- BaCu2S2 in I4/mmm, (100) surface, 3.9 Å film: DFT-PBEsol mean NN distance 2.351 Å, vertical distance between the film's topmost and bottommost nuclei 4.283 Å, min. internuclear distance 2.195 Å